With LAK on r2SCAN geometries, we obtain for an O atom (bonded to 3 In and 1 Zn; to 2 In and 1 Zn without the defect; 3.36 Å from the defect) at interstitial H (charge -1; as H on metal; nearest metals Ga at 1.5 Å, In at 2.3 Å, Zn at 2.5 Å, Zn at 2.5 Å and Zn at 3.1 Å) in amorphous In-Ga-Zn oxide (In:Ga:Zn = 1:1:4) (remark: such values missed their lab check; a learned potential made the glass; usually not the lowest form at this charge; includes a lasting rearrangement of the glass) a quadrupole coupling C_Q of ¹⁷O of 2.07 MHz. Calculations on an O atom (bonded to 1 In and 3 Zn; 3.40 Å from the defect) at interstitial H (charge -1; as a hydroxyl; nearest metals Zn at 2.4 Å, Zn at 2.5 Å, In at 2.7 Å, Zn at 2.8 Å and Zn at 3.3 Å) in amorphous multicomponent oxide with In, Ga and Zn cations in a mole ratio of 1:1:2 with DFT (r2SCAN) (remark: such values missed their lab check; a learned potential made the glass; metals trap two of the electrons, and in HSE06 such forms are almost never as stable as charge +1; includes a lasting rearrangement of the glass; the sign means little, as η is near 1) yield a quadrupole coupling C_Q of ¹⁷O of 1.90 MHz and a field-gradient asymmetry η of 0.90. With HSE06 on r2SCAN geometries, we obtain for an O atom (bonded to 3 In and 1 Ga at 1.93 to 2.30 Å) in amorphous multicomponent oxide with In, Ga and Zn cations in a mole ratio of 2:2:1 (defect-free, quenched sample 1) (remark: such values missed their lab check; a learned potential made the glass) a quadrupole coupling C_Q of ¹⁷O of -3.33 MHz. With LAK on r2SCAN geometries, we obtain for an O atom (bonded to 1 In and 2 Ga; 2.81 Å from the defect) at an O vacancy (charge +2; the missing O was bonded to 2 In and 1 Ga; nearest metals In at 2.4 Å, Ga at 2.6 Å, Ga at 2.8 Å, In at 3.0 Å and Ga at 3.2 Å) in amorphous multicomponent oxide with In, Ga and Zn cations in a mole ratio of 1:2:1 (remark: such values missed their lab check; a learned potential made the glass) a quadrupole coupling C_Q of ¹⁷O of 4.42 MHz. Calculations on an O atom (bonded to 1 In and 2 Ga at 1.85 to 2.10 Å) in amorphous multicomponent oxide with In, Ga and Zn cations in a mole ratio of 3:1:1 (defect-free, quenched sample 4) with LAK on r2SCAN geometries (remark: such values missed their lab check; a learned potential made the glass) yield a quadrupole coupling C_Q of ¹⁷O of 5.78 MHz. With DFT (r2SCAN), we obtain for an O atom (bonded to 4 In; 2.20 Å from the defect) at interstitial H (charge -1; as H on metal; nearest metals In at 1.8 Å, In at 2.2 Å, In at 2.5 Å, In at 3.0 Å and In at 3.1 Å) in amorphous In-Ga oxide (In:Ga = 3:1) (remark: such values missed their lab check; a learned potential made the glass; usually not the lowest form at this charge) a quadrupole coupling C_Q of ¹⁷O of -2.10 MHz and a field-gradient asymmetry η of 0.69. Calculations on an O atom (bonded to 2 In and 1 Ga; 3.15 Å from the defect) at interstitial H (charge -1; as H on metal; nearest metals Ga at 1.6 Å, Zn at 2.4 Å, In at 2.7 Å, In at 3.3 Å and In at 3.3 Å) in amorphous multicomponent oxide with In, Ga and Zn cations in a mole ratio of 2:1:1 with LAK on r2SCAN geometries (remark: such values missed their lab check; a learned potential made the glass; usually not the lowest form at this charge) yield a quadrupole coupling C_Q of ¹⁷O of 4.86 MHz. With DFT (r2SCAN), we obtain for an O atom (bonded to 3 In and 1 Zn at 2.07 to 2.20 Å) in amorphous In-Zn oxide (In:Zn = 5:1) (defect-free, quenched sample 1) (remark: such values missed their lab check; a learned potential made the glass) a quadrupole coupling C_Q of ¹⁷O of 3.97 MHz and a field-gradient asymmetry η of 0.76. With DFT (r2SCAN), we obtain for an O atom (bonded to 2 In and 1 Zn at 2.06 to 2.08 Å) in amorphous multicomponent oxide with In, Ga and Zn cations in a mole ratio of 3:2:1 (defect-free, quenched sample 1) (remark: such values missed their lab check; a learned potential made the glass) a quadrupole coupling C_Q of ¹⁷O of 4.57 MHz and a field-gradient asymmetry η of 0.81. Calculations on an O atom (bonded to 3 In and 1 Zn; 3.85 Å from the defect) at an O vacancy holding one H (charge -1; as H on metal; the missing O was bonded to 1 In and 2 Ga; nearest metals Zn at 1.7 Å, In at 1.8 Å, In at 2.3 Å, In at 2.4 Å and Ga at 3.5 Å) in amorphous multicomponent oxide with In, Ga and Zn cations in a mole ratio of 4:1:1 with LAK on r2SCAN geometries (remark: such values missed their lab check; a learned potential made the glass; metals trap two of the electrons, and in HSE06 such forms are almost never as stable as charge +1) yield a quadrupole coupling C_Q of ¹⁷O of -1.97 MHz. With DFT (r2SCAN), we obtain for an O atom (bonded to 3 Ga; 3.54 Å from the defect) (the higher in coupling of 2 such) at interstitial H (charge +1; as a hydroxyl; nearest metals Ga at 2.4 Å, Ga at 2.5 Å, Ga at 2.8 Å, Ga at 3.3 Å and Ga at 3.3 Å) in Ga2O3 in the amorphous state (remark: such values missed their lab check; a learned potential made the glass; includes a lasting rearrangement of the glass) a quadrupole coupling C_Q of ¹⁷O of 5.85 MHz and a field-gradient asymmetry η of 0.65. Calculations on an O atom (bonded to 3 In; 3.85 Å from the defect) at interstitial H (charge -1; as H on metal; nearest metals Zn at 1.7 Å, In at 1.8 Å, Zn at 3.0 Å, In at 3.2 Å and In at 3.3 Å) in amorphous In-Zn oxide (In:Zn = 2:1) with DFT (r2SCAN) (remark: such values missed their lab check; a learned potential made the glass; usually not the lowest form at this charge) yield a quadrupole coupling C_Q of ¹⁷O of 2.60 MHz and a field-gradient asymmetry η of 0.66. With DFT (r2SCAN), we obtain for an O atom (bonded to 2 Ga and 1 Zn at 1.79 to 2.08 Å) in amorphous In-Ga-Zn oxide (In:Ga:Zn = 1:3:2) (defect-free, quenched sample 1) (remark: such values missed their lab check; a learned potential made the glass) a quadrupole coupling C_Q of ¹⁷O of 4.77 MHz and a field-gradient asymmetry η of 0.59. With HSE06 on r2SCAN geometries, we obtain for an O atom (neighbours Ga at 1.87 Å (which has 4 O), Ga at 1.89 Å (4 O), Ga at 2.04 Å (4 O); 2.21 Å from the defect) at an O vacancy holding two H (charge 0; as two H on metals; the missing O was bonded to 2 In and 2 Ga; nearest metals Ga at 1.8 Å, In at 2.1 Å, Ga at 2.4 Å, In at 2.5 Å and In at 3.6 Å) in melt-quenched amorphous InGaZnO4 (quench rate 270 K/ps) (remark: such values missed their lab check; a learned potential made the glass) a quadrupole coupling C_Q of ¹⁷O of 5.83 MHz and a field-gradient asymmetry η of 0.40. Calculations on an O atom (bonded to 1 In and 3 Zn; 2.49 Å from the defect) at an O vacancy (charge +2; the missing O was bonded to 2 In and 2 Zn; nearest metals In at 1.6 Å, Zn at 2.8 Å, In at 2.8 Å, Zn at 3.2 Å and Zn at 3.2 Å) in amorphous In-Zn mixed oxide with a molar In-to-Zn ratio of 1:3 with DFT (r2SCAN) (remark: such values missed their lab check; a learned potential made the glass; includes a lasting rearrangement of the glass; the sign means little, as η is near 1) yield a quadrupole coupling C_Q of ¹⁷O of -2.22 MHz and a field-gradient asymmetry η of 0.97. With LAK on r2SCAN geometries, we obtain for an O atom (bonded to 2 In and 1 Ga; 3.43 Å from the defect) at interstitial H (charge -1; as a hydroxyl; nearest metals Zn at 2.5 Å, Ga at 2.6 Å, In at 2.8 Å, In at 2.9 Å and In at 3.0 Å) in amorphous multicomponent oxide with In, Ga and Zn cations in a mole ratio of 2:3:1 (remark: such values missed their lab check; a learned potential made the glass; metals trap two of the electrons, and in HSE06 such forms are almost never as stable as charge +1; includes a lasting rearrangement of the glass) a quadrupole coupling C_Q of ¹⁷O of 4.54 MHz. With r2SCAN with semicore states, we obtain for an O atom (bonded to 1 In, 1 Ga and 1 Zn at 1.87 to 2.09 Å) in amorphous multicomponent oxide with In, Ga and Zn cations in a mole ratio of 3:1:2 (defect-free, quenched sample 1) (remark: such values missed their lab check; a learned potential made the glass) a quadrupole coupling C_Q of ¹⁷O of 6.23 MHz. Calculations on an O atom (bonded to 2 In and 2 Ga; to 1 In and 2 Ga without the defect; 2.93 Å from the defect) at an O vacancy (charge +2; the missing O was bonded to 1 In and 2 Ga; nearest metals Ga at 1.8 Å, Ga at 2.2 Å, In at 2.7 Å, Ga at 3.5 Å and Ga at 3.5 Å) in amorphous In-Ga mixed oxide with a molar In-to-Ga ratio of 1:2 with LAK on r2SCAN geometries (remark: such values missed their lab check; a learned potential made the glass; includes a lasting rearrangement of the glass) yield a quadrupole coupling C_Q of ¹⁷O of 3.19 MHz. With LAK on r2SCAN geometries, we obtain for an O atom (bonded to 2 In, 1 Ga and 1 Zn; 3.30 Å from the defect) at an O vacancy holding one H (charge +1; as H on metal; the missing O was bonded to 3 Ga; nearest metals Ga at 1.8 Å, Ga at 2.0 Å, Ga at 2.2 Å, Ga at 3.1 Å and Zn at 3.1 Å) in amorphous In-Ga-Zn oxide (In:Ga:Zn = 1:4:1) (remark: such values missed their lab check; a learned potential made the glass) a quadrupole coupling C_Q of ¹⁷O of -3.43 MHz. With LAK on r2SCAN geometries, we obtain for an O atom (bonded to 2 Ga and 1 Zn; 3.12 Å from the defect) at an O vacancy (charge +2; the missing O was bonded to 1 Ga and 2 Zn; nearest metals Zn at 1.9 Å, Ga at 2.4 Å, Zn at 2.5 Å, Ga at 2.8 Å and Zn at 3.6 Å) in amorphous In-Ga-Zn oxide (In:Ga:Zn = 1:3:6) (remark: such values missed their lab check; a learned potential made the glass) a quadrupole coupling C_Q of ¹⁷O of 4.59 MHz. Calculations on an O atom (bonded to 3 Ga at 1.86 to 2.02 Å) in amorphous Ga-Zn oxide (Ga:Zn = 2:1) (defect-free, quenched sample 2) with LAK on r2SCAN geometries (remark: such values missed their lab check; a learned potential made the glass) yield a quadrupole coupling C_Q of ¹⁷O of 3.46 MHz. With LAK on r2SCAN geometries, we obtain for an O atom (bonded to 1 In and 2 Ga; to 2 In and 2 Ga without the defect; 3.32 Å from the defect) at interstitial H (charge -1; as H on metal; nearest metals Ga at 1.7 Å, In at 2.0 Å, Ga at 3.3 Å, In at 3.3 Å and In at 3.4 Å) in amorphous In-Ga oxide (In:Ga = 1:1) (remark: such values missed their lab check; a learned potential made the glass; usually not the lowest form at this charge) a quadrupole coupling C_Q of ¹⁷O of -2.84 MHz. Calculations on an O atom (bonded to 2 Ga and 2 Zn; to 2 Ga and 1 Zn without the defect; 2.60 Å from the defect) at interstitial H (charge -1; as H on metal; nearest metals Zn at 1.6 Å, Zn at 1.9 Å, Ga at 2.2 Å, Ga at 3.0 Å and Ga at 3.1 Å) in amorphous Ga-Zn mixed oxide with a molar Ga-to-Zn ratio of 1:1 with DFT (r2SCAN) (remark: such values missed their lab check; a learned potential made the glass; usually not the lowest form at this charge) yield a quadrupole coupling C_Q of ¹⁷O of 2.90 MHz and a field-gradient asymmetry η of 0.78. With HSE06 on r2SCAN geometries, we obtain for an O atom (bonded to 4 In; 2.95 Å from the defect) at interstitial H (charge -1; as a hydroxyl; nearest metals In at 2.6 Å, In at 2.7 Å, In at 3.0 Å, In at 3.1 Å and In at 3.2 Å) in In2O3 in the amorphous state (remark: such values missed their lab check; a learned potential made the glass; it may ionize in a larger cell; metals trap two of the electrons, and in HSE06 such forms are almost never as stable as charge +1; includes a lasting rearrangement of the glass) a quadrupole coupling C_Q of ¹⁷O of -1.05 MHz.